{"compound": "ThIrH₃", "space_group": "P2₁/m", "method": "r²SCAN", "ρ [g/cm³]": 12.52, "decomposition energy (negative if stable) [meV/atom]": -31, "E_coh per atom [eV/atom]": 4.62, "total density of states (TDOS) at EF [per eV per atom]": 0.29}
{"compound": "BaBe2Si2O7", "space_group": "Pmn21", "experiment": "BaBe2Si2O7 (barylite, orthorhombic): density = 4.07 g/cm³", "method": "r2SCAN+rVV10", "ρ [g/cm³]": 4.07, "decomposition energy (negative if stable) [meV/atom]": -45, "E_coh per atom [eV/atom]": 6.51}